We ran HSE06 on the LaYRuCu(110) surface (No. 216) (7.3 Å thick) and found that its calculated VBM–CBM gap is 0.00 eV.
We ran rVV10 on an atomically thin sheet of W2S3Te (No. 12) (layer count 4) (remark: doubtful) and found that its conduction-band effective mass is 0.57 m_e.
We ran LDA on Sn-site Ag in Sr3Sn2O7 (No. 63) (1 of 8 replaced) and found that its total spin magnetic moment of the cell is 0.974 μ_B and its largest local spin magnetic moment μ_spin is 0.303 μ_B.
When Ba2GeP2 (No. 14) is calculated with evGW0@r2SCAN, the calculated widest gap in the density of states around EF is 1.111 eV and the calculated E_LUMO − E_HOMO is 1.111 eV.
We ran HISS on Ta2WCN2 (No. 1) and found that its DOS within ~0.4 eV of EF is 0.092 states/eV per atom.
When a thin (10-10)-oriented layer of Li3YAs2 (thickness t ≈ 11 Å (ordered-cell indices), Ag substitution at the outermost Li sites) is calculated with HSE06, the calculated smallest direct gap is 0.693 eV.
When LiAgAlGaS4 (No. 82) is calculated with AK13, the conduction-band effective mass is 1.53 m_e.
When Ni3Au2In2 (No. 166) is calculated with rMS-RPBEl (remark: doubtful: it includes the strain energy of another functional's geometry), the enthalpy of formation is -0.05 eV atom⁻¹.
We ran r²SCAN on NaCdAs (Pnma) and found that its calculated E_LUMO − E_HOMO is 0.086 eV.
When a neutral Ta-site vacancy in TaWSe3Te (No. 187) (vs. pure elements, 36 atoms/cell) is calculated with HSE06 (remark: doubtful: it includes the strain energy of another functional's geometry), the defect formation enthalpy ΔHf is 3.29 eV.
When La-site Y in CaLaPdCu (No. 38) (1 of 6 replaced) is calculated with r2SCAN+SOC (remark: doubtful: it includes the strain energy of another functional's geometry), the energy of substitution is -0.08 eV.
We ran PET-OMat-S (machine-learned potential) on LaLu3Cr4C2Si4 (No. 38) and found that its B0 is 104 GPa.
When FePd8 (I4/mmm) is calculated with BEEF-vdW, the net magnetic moment μ is 0.66 μ_B/atom.
We ran PBEsol on Zn-site Mg in antiperovskite Ni3ZnC (1 of 8 replaced) and found that its DOS within ~0.4 eV of EF is 0.631 states/eV per atom.
We ran PBEsol on Pt substituting for Ir in Ca2IrRh3 (R-3m) (1 in 4) and found that its DOS within ~0.4 eV of EF is 1.051 states/eV per atom.
When Y3Si2 (No. 127) is calculated with HSE06, the B0 is 80 GPa.